First-principles data

DFT (r2SCAN) predicts that Zr4NbTe4 in I4/m has a density of electronic states at εF of 0.46 per eV per atom. DFT (r2SCAN) gives Y4SiSeS2 in P2/m a N_4d(EF) of Y in states/(eV·Y atom) of 0.52, a N_3p(EF) of Si in states/(eV·Si atom) of 0.12, a N_4p(EF) of Se in states/(eV·Se atom) of 0.071 and a N_3p(EF) of S in states/(eV·S atom) of 0.062.